Computed values

| Crystal | Symmetry | Case | Theory | Result | expt. |
|---|---|---|---|---|---|
| CdSb2 | I4122 | - | r2SCAN meta-GGA | C33 64.14 GPa; C44 25.35 GPa; ν_VRH 0.293 | - |
| IrSn2 | No. 136 | - | r2SCAN meta-GGA | calculated electronic band gap 0.00 eV | IrSn2 (Fm-3m): band gap 0 eV (a metal, no gap) |
| Fr2AgGaF6 | No. 225 | -0.75% biaxial strain in the (111) plane | HSE06 hybrid DFT | calculated electronic band gap 4.83 eV | - |
| MgRhCu2 | No. 123 | - | TM | electronic density of states near the Fermi level (within about 0.2 eV) 0.545 states/eV per atom; ⟨vF⟩ 4.518 10⁵ m/s | - |